Calculated properties

* Al<sub>2</sub>STe<sub>2</sub> in I4<sub>1</sub>md: MS-PBEl cell volume per atom 35 Å³/atom
* CdHOBr in P6<sub>3</sub>mc, +1.5% biaxial strain in the (0001) plane: GGA-PBEsol cell volume per atom 16 Å³/atom
* MgZn3S2Te2 in C2: GGA-PBEsol cell volume per atom 24 Å³/atom
* Rb<sub>2</sub>KWS<sub>4</sub> in I-42m: r²SCAN cell volume per atom 31 Å³/atom
* HgBe<sub>5</sub>S<sub>3</sub>Se<sub>3</sub> in P3m1: HSE cell volume per atom 17 Å³/atom
* CaMg<sub>5</sub>Se<sub>6</sub> in C2/m: r2SCAN+rVV10 cell volume per atom 21 Å³/atom
* KAuO in I4/mmm: r2SCAN+rVV10 cell volume per atom 21 Å³/atom
* Zr<sub>3</sub>Sn<sub>2</sub>S<sub>5</sub>Se<sub>5</sub> in P3m1: r2SCAN+rVV10 cell volume per atom 24 Å³/atom